Calculated properties

Compound, Space group, System, Theory, a-axis phonon thermal conductivity κph [W/m·K], κ_lat (b axis) [W/m·K], c-axis phonon thermal conductivity kph [W/m·K]
Zn2Cr3O8, No. 186, temperature: 300 K, r²SCAN+U, 8.8, 8.8, 5.8
BaAgScSe3, No. 11, temperature: 300 K, r²SCAN+rVV10, 1.1, 1.9, 1.2